[r2SCAN+D3(BJ)] calcium pyrovanadate (Ca2V2O7) (C2/m, monoclinic): volume = 14.5 Å³ per atom
[DFT-r2SCAN] HfNb2Si2C5 (R3m): lowest optical phonon at the zone centre (negative if imaginary) = 42.65 cm⁻¹